DFT results

I1 Mg1 P1 Zn1 (Pm, No. 6) (1 + 1 superlattice) was studied in PBE0@PBE, where its calculated bandgap equals 2.35 eV.
Ge3 Ni4 Si1 (Pm, No. 6) was studied in LDA, where its calculated bandgap equals 0.00 eV.
Within r²SCAN, Ge2 Si1 Ti1 (P-4m2, No. 115) (3 + 3 superlattice) is found to have a calculated bandgap of 0.00 eV.
Within GGA-PBE, Al1 Ga2 In1 Sb4 (P3m1, No. 156) (1 + 1 superlattice) is found to have a calculated bandgap of 0.00 eV.
Within HSE06@PBE, S2 Se1 Te1 Zn4 (P-4m2, No. 115) (2 + 2 superlattice) is found to have a calculated bandgap of 1.97 eV.
A sheet of Sb2Se3 (two layers, turned 180°, Se over Se) was studied in revPBE+D3(BJ), where its calculated bandgap equals 0.44 eV.
Within PBE+D3(BJ), a 2D sheet of Ga1 Se1 (two layers, turned 180°, Se over Ga) is found to have a calculated bandgap of 1.52 eV.
Co1 Ni1 Te4 (P-3m1, No. 164) (1 + 1 superlattice) was studied in GGA-PBE, where its calculated bandgap equals 0.00 eV.
Within GGA-PBEsol, Al4 Sr1 (I4/mmm, No. 139) is found to have a calculated bandgap of 0.00 eV.
Within GW (G0W0 from PBE), Ge1 K2 Sb2 Sn1 (P3m1, No. 156) (1 + 1 superlattice) is found to have a calculated bandgap of 0.25 eV.
Within HSE, Al1 B2 N4 Sc1 (P3m1, No. 156) (2 + 2 superlattice) is found to have a calculated bandgap of 2.85 eV.
Within GLLB-SC, a 2D sheet of Bi1 Sb1 Te3 (two layers, parallel, Te over Te) is found to have a calculated bandgap of 1.17 eV.
Within optB88-vdW, ZrWSSe3 (P3m1) (4 + 4 superlattice) is found to have a calculated bandgap of 0.00 eV.
Ge2 Pt1 Ti1 (Pmn2_1, No. 31) was studied in optB88-vdW, where its calculated bandgap equals 0.00 eV.
LiBiTe2 (I41/amd) was studied in RPBE+D3, where its calculated bandgap equals 0.32 eV.
A 2D sheet of S1 Se1 Ti1 (two layers, parallel, Se over S) was studied in r²SCAN, where its calculated bandgap equals 0.00 eV.